At the DFT-HSE06 level, tetragonal BaMg2As2 [I4/mmm] shows an average volume per atom of 25.8 Å^3/atom.

At the DFT (LDA) level, Cd2SeS [Cmmm] shows an average volume per atom of 26.6 Å^3/atom.